Simulation summary

| Formula | Case | Theory | Remark | Result |
|---|---|---|---|---|
| tetragonal (P42/nmc) HfO2 with Al on 6.25% of the cation sites and Ta on 6.25% of the cation sites | stress-free, one quasi-random Hf28Al2Ta2O64 cell | r2SCAN+rVV10 | the tetragonal cell is distorted, and is tetragonal only on average | volume per cation site 33.21 Å³ |
| antipolar orthorhombic Pbca Hf0.5Zr0.5O2 with a titanium cation fraction of 6.25% | coherent with the (111) plane of the polar phase at -1% biaxial strain, in its own most stable orientation, one SQS supercell (Hf15Zr15Ti2O64) | r2SCAN+rVV10 | - | volume per cation site 32.66 Å³; mean in-plane stress (tensile positive) -2.9 GPa |
| P42/nmc Hf0.5Zr0.5O2 containing 6.25 cation% Gd, 3.12 cation% Si and compensating vacancies on 1.56% of O sites | cell and ions relaxed to zero stress, single Zr15Hf14Gd2SiO63 SQS cell | r2SCAN+rVV10 | - | volume per cation site 33.41 Å³ |
| GaN (wurtzite), Sc content 50% of cation sites | (0001)-oriented film at +3% epitaxial strain, biaxial, one Ga24Sc24N48 special quasirandom structure, uniform switching through the hexagonal layered (h-BN-type) phase | r2SCAN+rVV10 | - | transition-state volume per cation 23.92 Å³; saddle-point c/a ratio 1.306; calculated band gap (at the transition state) 1.73 eV |
| calcium-doped HfO2, antipolar orthorhombic phase (Pbca), 3.12% of cation sites doped, 1.56% of oxygen sites vacant as compensation | coherent with the (001) plane of the polar phase at +3% biaxial strain, in its own most stable orientation, one SQS supercell (Hf31CaO63) | r2SCAN+rVV10 | - | volume per cation site 34.07 Å³; mean in-plane stress (tensile positive) 10.2 GPa |
| P21/c monoclinic phase of ZrO2 with Mg dopants at 3.12% of cation sites and charge-neutralizing O vacancies at 1.56% of sites | coherent with the (111) plane of the polar phase at 0% biaxial strain, in its own most stable orientation, one SQS supercell (Zr31MgO63) | r2SCAN+rVV10 | the monoclinic phase is strongly distorted | volume per cation site 35.40 Å³; mean in-plane stress (tensile positive) 3.4 GPa |
| polar orthorhombic (Pca21) ZrO2 with Si on 6.25% of the cation sites | (111) film at +1% biaxial strain, one quasi-random Zr30Si2O64 cell | r2SCAN+rVV10 | the polar phase is strongly distorted | volume per cation site 34.07 Å³; mean displacement of the anions along the polar axis from the cubic fluorite positions 0.207 Å; mean in-plane stress (tensile positive) 1.3 GPa |
| polar orthorhombic (Pca21) ZrO2 with La on 12.5% of the cation sites and F on 6.25% of the anion sites | stress-free, one quasi-random Zr28La4O60F4 cell, uniform polarization reversal with oxygen crossing the cation planes, through Pbcm | r2SCAN+rVV10 | - | transition-state volume per cation 34.99 Å³; calculated band gap (at the transition state) 4.16 eV |
| calcium-doped Hf0.5Zr0.5O2, antipolar orthorhombic phase (Pbca), 3.12% of cation sites doped, 1.56% of oxygen sites vacant as compensation | coherent with the (001) plane of the polar phase at 0% biaxial strain, in its own most stable orientation, one SQS supercell (Zr16Hf15CaO63) | r2SCAN+rVV10 | - | volume per cation site 33.63 Å³; mean in-plane stress (tensile positive) 1.6 GPa |
| polar orthorhombic (Pca21) HfO2 with In on 6.25% of the cation sites and Ta on 6.25% of the cation sites | σ = 0, one Hf28In2Ta2O64 SQS supercell, coherent polarization reversal with polar/spacer layer exchange | r2SCAN+rVV10 | - | transition-state volume per cation 35.04 Å³; calculated band gap (at the transition state) 4.68 eV |
| charge-compensated Cd-doped tetragonal ZrO2 (P42/nmc) with Cd on 3.12% of cation sites and vacancies on 1.56% of O sites | cell and ions relaxed to zero stress, single Zr31CdO63 SQS cell | r2SCAN+rVV10 | - | volume per cation site 33.62 Å³ |
| polar orthorhombic (Pca21) ZrO2 with Y on 6.25% of the cation sites and compensating vacancies on 1.56% of the O sites | (111)-oriented film at -2% biaxial strain, single Zr30Y2O63 special quasirandom structure, lowest unconstrained polarization-switching path found for 32 formula units | r2SCAN+rVV10 | - | transition-state volume per cation 33.71 Å³; calculated band gap (at the transition state) 4.09 eV |